Ag₃MnF₇ (010) [Cm] | the study of adsorption in HSE06+D4 (starting from r2SCAN+rVV10's structures) | ΔE_ads(CO) at the HSE06-D4 level: -1.13 eV
Bi₄HgSe₇ (20-3) [C2/m] | the study of adsorption in HSE06+D4 (starting from r2SCAN+rVV10's structures) | ΔE_ads(CO) at the HSE06-D4 level: -0.30 eV
Pb2Te3 [C2/c], (10-1) surface | the study of adsorption in HSE06+D4 (starting from r2SCAN+rVV10's structures) | ΔE_ads(CO) at the HSE06-D4 level: -0.22 eV
CrP₂O₇ (001) [P2₁] | the study of adsorption in HSE06+D4 (starting from r2SCAN+rVV10's structures) | ΔE_ads(CO) at the HSE06-D4 level: -0.97 eV
chalcopyrite LiGaTe2 [I-42d], (110) surface | the study of adsorption in HSE06+D4 (starting from r2SCAN's structures) | ΔE_ads(CO) at the HSE06-D4 level: -0.39 eV
wolframite-type manganese tungstate (010) | the study of adsorption in HSE06+D4 (starting from r2SCAN's structures) | ΔE_ads(CO) at the HSE06-D4 level: -0.42 eV | ΔE_ads(H₂O) at the HSE06-D4 level: -0.83 eV | E_ads(CO) − E_ads(H₂O) (HSE06+D4): 0.41 eV
Ge₅Te₆ (0001) [R-3m] | the study of adsorption in HSE06+D4 (starting from r2SCAN+rVV10's structures) | ΔE_ads(CO) at the HSE06-D4 level: -0.07 eV
B1 zirconium nitride (100) | the study of adsorption in HSE06+D4 (starting from r2SCAN's structures) | ΔE_ads(CO) at the HSE06-D4 level: -1.12 eV
BaNb4O6 [P4/mmm], (001) surface | the study of adsorption in HSE06+D4 (starting from r2SCAN's structures) | ΔE_ads(CO) at the HSE06-D4 level: -0.96 eV
AlTaBr₈ (101) [Cmcm] | the study of adsorption in HSE06+D4 (starting from r2SCAN+rVV10's structures) | ΔE_ads(CO) at the HSE06-D4 level: -0.15 eV
stannite CuZn2GaSe4 [I-42m], (001) surface, slab: large | the study of adsorption in HSE06+D4 (starting from r2SCAN's structures) | ΔE_ads(CO) at the HSE06-D4 level: -0.27 eV
ordered Mg₀.₅Zn₀.₅S (112) [P-4m2] | the study of adsorption in HSE06+D4 (starting from r2SCAN's structures) | ΔE_ads(CO) at the HSE06-D4 level: -0.57 eV
ordered Mg₀.₇₅Cd₀.₂₅Te (100) [P-43m] | the study of adsorption in HSE06+D4 (starting from r2SCAN+rVV10's structures) | ΔE_ads(CO) at the HSE06-D4 level: -0.41 eV
B19 MoRh [Pmma], (001) surface | the study of adsorption in HSE06+D4 (starting from r2SCAN's structures) | ΔE_ads(CO) at the HSE06-D4 level: -1.87 eV
TiWB [Cmcm], (010) surface | the study of adsorption in HSE06+D4 (starting from r2SCAN's structures) (remark: on one of two sides that nearly tie) | ΔE_ads(CO) at the HSE06-D4 level: -4.14 eV
Ag₄HgGe₂S₇ (010) [Cc] | the study of adsorption in HSE06+D4 (starting from r2SCAN's structures) | ΔE_ads(CO) at the HSE06-D4 level: -0.36 eV
2H-YCuO2 [P63/mmc], (10-10) surface | the study of adsorption in HSE06+D4 (starting from r2SCAN's structures) | ΔE_ads(CO) at the HSE06-D4 level: -0.39 eV
SnSiTe₃ (0001) [P-31m] | the study of adsorption in HSE06+D4 (starting from r2SCAN+rVV10's structures) | ΔE_ads(CO) at the HSE06-D4 level: -0.14 eV
NbIrSi (210) [Pnma] | the study of adsorption in HSE06+D4 (starting from r2SCAN's structures) | ΔE_ads(CO) at the HSE06-D4 level: -2.29 eV
K₃Mo₂Cl₉ (potassium nonachlorodimolybdate(III)) [P6₃/m], (10-10) surface | the study of adsorption in HSE06+D4 (starting from r2SCAN's structures) | ΔE_ads(CO) at the HSE06-D4 level: -0.22 eV
Ti3Mo3B4 [Amm2], (122) surface | the study of adsorption in HSE06+D4 (starting from r2SCAN's structures) | ΔE_ads(CO) at the HSE06-D4 level: -3.01 eV
Bi₄GeSe₇ (0001) [P-3m1] | the study of adsorption in HSE06+D4 (starting from r2SCAN+D4's structures) | ΔE_ads(CO) at the HSE06-D4 level: -0.21 eV
layered perovskite Sr₂MoO₄ (001) [I4/mmm], slab: large | the study of adsorption in HSE06+D4 (starting from r2SCAN's structures) | ΔE_ads(CO) at the HSE06-D4 level: -1.26 eV
Hf₄NiGa (211) [P4/mcc] | the study of adsorption in HSE06+D4 (starting from r2SCAN's structures) | ΔE_ads(CO) at the HSE06-D4 level: -4.03 eV